compound  symmetry  theory  remark  result
LiFeSiO<sub>4</sub>  Pc  r2SCAN+U and HSE06  signs depend on the cell's orientation  piezoelectric charge constant (d<sub>11</sub>) -8.4 pC/N; piezoelectric charge constant (d<sub>12</sub>) 4.1 pC/N; piezoelectric charge constant (d<sub>13</sub>) 1.5 pC/N; piezoelectric charge constant (d<sub>15</sub>) 1.2 pC/N; piezoelectric charge constant (d<sub>24</sub>) -2.2 pC/N; piezoelectric charge constant (d<sub>26</sub>) 9.4 pC/N
bismuth scandate  R3m  r²SCAN  signs depend on the cell's orientation  piezoelectric charge constant (d<sub>15</sub>) 61.9 pC/N; piezoelectric charge constant (d<sub>22</sub>) -8.7 pC/N; piezoelectric charge constant (d<sub>31</sub>) 3.5 pC/N; piezoelectric charge constant (d<sub>33</sub>) 6.3 pC/N
CuInCr<sub>4</sub>Se<sub>8</sub>  F-43m  r2SCAN+U and HSE06  signs depend on the cell's orientation  piezoelectric charge constant (d<sub>14</sub>) 2.1 pC/N
Zr<sub>7</sub>O<sub>11</sub>N<sub>2</sub>  P1  r²SCAN  signs depend on the cell's orientation  piezoelectric charge constant (d<sub>31</sub>) -3.0 pC/N; piezoelectric charge constant (d<sub>32</sub>) 2.0 pC/N; piezoelectric charge constant (d<sub>33</sub>) 4.4 pC/N; piezoelectric charge constant (d<sub>34</sub>) -2.4 pC/N; piezoelectric charge constant (d<sub>35</sub>) -14.4 pC/N; piezoelectric charge constant (d<sub>36</sub>) 0.2 pC/N
rhombohedral β-copper(I) thiocyanate  -  r²SCAN  signs depend on the cell's orientation  piezoelectric charge constant (d<sub>15</sub>) 3.2 pC/N; piezoelectric charge constant (d<sub>22</sub>) 2.0 pC/N; piezoelectric charge constant (d<sub>31</sub>) -0.4 pC/N; piezoelectric charge constant (d<sub>33</sub>) -0.2 pC/N
BaSi<sub>7</sub>P<sub>10</sub>  P1  r²SCAN  signs depend on the cell's orientation  piezoelectric charge constant (d<sub>21</sub>) 0.1 pC/N; piezoelectric charge constant (d<sub>22</sub>) 0.9 pC/N; piezoelectric charge constant (d<sub>23</sub>) -0.6 pC/N; piezoelectric charge constant (d<sub>24</sub>) 0.5 pC/N; piezoelectric charge constant (d<sub>25</sub>) -0.5 pC/N; piezoelectric charge constant (d<sub>26</sub>) 2.4 pC/N
AgTiMoO6  P1, triclinic  r2SCAN and HSE06  signs depend on the cell's orientation  piezoelectric charge constant (d<sub>21</sub>) 0.8 pC/N; piezoelectric charge constant (d<sub>22</sub>) 2.8 pC/N; piezoelectric charge constant (d<sub>23</sub>) -2.4 pC/N; piezoelectric charge constant (d<sub>24</sub>) 1.3 pC/N; piezoelectric charge constant (d<sub>25</sub>) -3.6 pC/N; piezoelectric charge constant (d<sub>26</sub>) -4.9 pC/N
Ba<sub>2</sub>CoSi<sub>2</sub>O<sub>7</sub>  P-42<sub>1</sub>m  r2SCAN+U and HSE06  signs depend on the cell's orientation  piezoelectric charge constant (d<sub>14</sub>) 1.6 pC/N; piezoelectric charge constant (d<sub>36</sub>) -1.8 pC/N
La<sub>2</sub>Bi<sub>4</sub>O<sub>9</sub>  C2  r²SCAN  signs depend on the cell's orientation  piezoelectric charge constant (d<sub>34</sub>) 17.9 pC/N; piezoelectric charge constant (d<sub>36</sub>) 46.2 pC/N
ZnGa<sub>2</sub>Se<sub>2</sub>S<sub>2</sub>  C2  r²SCAN  signs depend on the cell's orientation  piezoelectric charge constant (d<sub>34</sub>) -0.9 pC/N; piezoelectric charge constant (d<sub>36</sub>) -0.5 pC/N
Li<sub>2</sub>MnSnS<sub>4</sub>  Pc  r2SCAN and HSE06  signs depend on the cell's orientation  piezoelectric charge constant (d<sub>11</sub>) -7.5 pC/N; piezoelectric charge constant (d<sub>12</sub>) 3.5 pC/N; piezoelectric charge constant (d<sub>13</sub>) 4.5 pC/N; piezoelectric charge constant (d<sub>15</sub>) -0.8 pC/N; piezoelectric charge constant (d<sub>24</sub>) 0.4 pC/N; piezoelectric charge constant (d<sub>26</sub>) 9.3 pC/N
MgCdSi<sub>2</sub>As<sub>4</sub>  I-4  r²SCAN  signs depend on the cell's orientation  piezoelectric charge constant (d<sub>14</sub>) 2.3 pC/N; piezoelectric charge constant (d<sub>15</sub>) 0.7 pC/N; piezoelectric charge constant (d<sub>31</sub>) 1.0 pC/N; piezoelectric charge constant (d<sub>36</sub>) 1.0 pC/N
Mn<sub>6</sub>OF<sub>11</sub>  Cm  r2SCAN+U and HSE06  signs depend on the cell's orientation  piezoelectric charge constant (d<sub>31</sub>) -0.9 pC/N; piezoelectric charge constant (d<sub>32</sub>) -1.7 pC/N; piezoelectric charge constant (d<sub>33</sub>) 4.2 pC/N; piezoelectric charge constant (d<sub>35</sub>) 2.3 pC/N
CaFe2Ti2(PO4)6  R3  r2SCAN+U and HSE06  signs depend on the cell's orientation  piezoelectric charge constant (d<sub>11</sub>) 0.1 pC/N; piezoelectric charge constant (d<sub>14</sub>) -8.0 pC/N; piezoelectric charge constant (d<sub>15</sub>) 2.7 pC/N; piezoelectric charge constant (d<sub>22</sub>) -1.6 pC/N; piezoelectric charge constant (d<sub>31</sub>) -2.2 pC/N; piezoelectric charge constant (d<sub>33</sub>) 1.1 pC/N
SrCu4TiO(PO4)4  P4212  r2SCAN and HSE06  signs depend on the cell's orientation  piezoelectric charge constant (d<sub>14</sub>) 8.6 pC/N
ScGe2TaO8  I-4m2  r²SCAN  signs depend on the cell's orientation  piezoelectric charge constant (d<sub>15</sub>) -6.6 pC/N; piezoelectric charge constant (d<sub>31</sub>) -0.8 pC/N